First-principles data

With r2SCAN, we obtain for an extra S atom in amorphous TiSi (mean over cells) (remark: not checked against measurements; one hop may have a higher saddle; an unconverged hop may be higher; a learned potential made the glass) a zero-point correction to the activation energy of permeation (from triplet S2 gas) of 0.02 eV.